Computed values

Experimentally, AgCd2GaS4 (Pmn21) has an optical gap of 2.15 eV (orthorhombic, 300 K). an optimally tuned hybrid with spin-orbit coupling predicts that orthorhombic AgCd₂GaS₄ [Pmn2₁] has a theoretical E_gap of 2.66 eV.